{"formula": "(112̄0) facet of α-AlF₃", "case": "top Al atom (originally bonded to 5 F) carrying 2 Br (the surface has 2 F fewer), periodic surface cell, 1.39 nm² in area", "xc": "r2SCAN+rVV10", "remark": "a state may be metastable", "Bader charge q of the aluminum atom [e]": 2.59, "total ligand charge by Bader partitioning [e]": -1.51, "Δz(Al), outward positive [Å]": -0.03, "minimum Al-surface bond length [Å]": 1.79, "remaining back-bond count of the Al atom to the surface": 3}